| formula | symmetry | system | method | result |
|---|---|---|---|---|
| SnPtRhSc | I4̄m2 | +3% biaxial strain parallel to (110) | PBEsol | cell volume per atom 17.3 Å³/atom |
| Pb₄SSe₂Te | Cccm | - | mTASK | absorption edge at α = 10 μm⁻¹ 2.313 eV; reflectivity at 589 nm 39.83 %; optical constant n at 589 nm 4.412; optical constant n at 193 nm 0.727; extinction coefficient at 193 nm 1.858 |